Computed values

With DFT (PBEsol), we obtain for a neutral Na vacancy in Rb2NaAlH6 (Fm-3m) (40-atom cell, from the pure elements) a formation enthalpy of 2.5 eV. With HSE06+D3(BJ), we obtain for a neutral F interstitial in Hf2ZrTiSe8 (P3m1) (36-atom cell, from the pure elements) (remark: doubtful: it includes the strain energy of another functional's geometry) a formation enthalpy of -1.3 eV. Calculations on a Mo_P⁰ center (site 4 of 7) in Mo3 P7 Ta2 W2 (P3m1, no. 156) (56-atom cell, μi = μi(pure element)) with DFT (PBEsol) yield a formation enthalpy of 5.3 eV. Calculations on a Va_Ag⁰ center in Ag2 Ca1 Zn2 (I4/mmm, no. 139) (25-atom cell, μi = μi(pure element)) with r2SCAN meta-GGA yield a formation enthalpy of 1.0 eV. Calculations on a Va_H⁰ center (site 1 of 2) in H2 Hf1 Se1 (R3m, no. 160) (32-atom cell, μi = μi(pure element)) with r2SCAN meta-GGA yield a formation enthalpy of 0.7 eV. With MACE-MPA-0 (machine-learned potential), we obtain for a Si_Cu⁰ center in Cu1 Ir2 Si3 Sr2 (Amm2, no. 38) (32-atom cell, μi = μi(pure element)) a formation enthalpy of -0.4 eV. Calculations on a La_Hf⁰ center in Hf1 La2 O5 (Cmcm, no. 63) (48-atom cell, μi = μi(pure element)) with DFT (PBEsol) yield a formation enthalpy of 3.4 eV. Calculations on a Va_Ir⁰ center in Cr5 Ir1 (P4/mmm, no. 123) (24-atom supercell, Cr-rich conditions) with SevenNet-l3i5 (machine-learned potential) yield a formation enthalpy of 2.0 eV. With HSE06 hybrid DFT, we obtain for a P_Al⁰ center (site 5 of 6) in Al6 As1 P3 Sb2 (Pm, no. 6) (24-atom cell, μi = μi(pure element)) (remark: doubtful: it includes the strain energy of another functional's geometry) a formation enthalpy of 3.1 eV. Calculations on a Va_Sb⁰ center (site 3 of 4) in Al1 As2 Ga5 Sb4 (Pm, no. 6) (24-atom cell, μi = μi(pure element)) with DFT-LDA (remark: doubtful: it includes the strain energy of another functional's geometry) yield a formation enthalpy of 2.9 eV. Calculations on a Va_Ga⁰ center (site 6 of 6) in Al1 As4 Ga6 P3 (Imm2, no. 44) (28-atom cell, μi = μi(pure element)) with DFT-LDA (remark: doubtful: it includes the strain energy of another functional's geometry) yield a formation enthalpy of 4.0 eV. With SevenNet-0 (machine-learned potential), we obtain for an Arᵢ⁰ center in Au1 Ru2 Y5 (Fmmm, no. 69) (32-atom cell, μi = μi(pure element)) a formation enthalpy of 1.8 eV. With DFT (PBEsol), we obtain for a Va_Al⁰ center (next to 1 As and 3 P) in Al3 As2 Ga1 P2 (P3m1, no. 156) (32-atom cell, μi = μi(pure element)) (remark: doubtful) a formation enthalpy of 4.5 eV. Calculations on a Nbᵢ⁰ center in Nb1 O5 Ta1 (P2/m, no. 10) (28-atom cell, μi = μi(pure element)) with DFT-LDA (remark: doubtful: it includes the strain energy of another functional's geometry) yield a formation enthalpy of 0.0 eV. With MS1, we obtain for a Hᵢ⁰ center in Cr4 Mo1 Pt1 (F4̄3m, no. 216) (24-atom cell, μi = μi(pure element)) (remark: doubtful: it includes the strain energy of another functional's geometry) a formation enthalpy of 0.4 eV. Calculations on a Ca_Au⁰ center in Au1 Ca1 Cu4 (F4̄3m, no. 216) (24-atom cell, μi = μi(pure element)) with r2SCAN meta-GGA yield a formation enthalpy of 1.0 eV. With r²SCAN-L, we obtain for a Hg_Tl⁰ center in F2 Hg1 Tl2 (I4/mmm, no. 139) (25-atom cell, μi = μi(pure element)) (remark: doubtful: it includes the strain energy of another functional's geometry) a formation enthalpy of 1.9 eV. Calculations on a Va_Si⁰ center (next to 4 Si, 2 Ta, 1 Ti and 1 V) in Si8 Ta2 Ti1 V1 (C2, no. 5) (36-atom cell, μi = μi(pure element)) with DFT (PBEsol) yield a formation enthalpy of 0.4 eV. Calculations on a Va_Ta⁰ center in N1 Ta1 Ti3 (Pm3̄m, no. 221) (40-atom cell, μi = μi(pure element)) with optB86b-vdW (remark: doubtful: it includes the strain energy of another functional's geometry) yield a formation enthalpy of 2.1 eV. With DFT (PBEsol), we obtain for a Va_Al⁰ center (site 2 of 6) in Al3 As1 P1 Sb1 (P1, no. 1) (48-atom cell, μi = μi(pure element)) (remark: doubtful) a formation enthalpy of 2.8 eV. With PET-OMat-S (machine-learned potential), we obtain for a Hᵢ⁰ center in Ce1 N2 Sr1 (R3̄m, no. 166) (28-atom cell, μi = μi(pure element)) a formation enthalpy of 0.0 eV. With HSE06 hybrid DFT, we obtain for a Va_Mo⁰ center (site 1 of 3) in Al2 C4 Mo3 Nb3 (P3m1, no. 156) (48-atom cell, μi = μi(pure element)) (remark: doubtful: it includes the strain energy of another functional's geometry) a formation enthalpy of 0.8 eV. Calculations on a Va_V⁰ center in C3 Nb3 Ta2 V1 (P3m1, no. 156) (36-atom cell, μi = μi(pure element)) with r2SCAN meta-GGA yield a formation enthalpy of 4.6 eV. Calculations on a Pb_Te⁰ center in Pb4 S2 Se1 Te1 (C2, no. 5) (32-atom cell, μi = μi(pure element)) with DFT (PBEsol) yield a formation enthalpy of 2.2 eV.